Simulation summary

Q: What does r2SCAN+rVV10 give for the orthorhombic CdTl2Se2 (121) surface in No. 72?
A: The surface energy is 0.4 J/m².

Q: What does r2SCAN give for the (010) surface of BaSrZr2O6 in Cmmm?
A: The surface energy is 1.4 J/m².

Q: What does r2SCAN give for the orthorhombic FeMnAs (011) surface in No. 36?
A: The surface energy is 0.9 J/m².

Q: What does r2SCAN+rVV10 give for the tetragonal MnGeSb2 (213) surface in No. 122 (remark: may be polar)?
A: The surface energy is 0.8 J/m².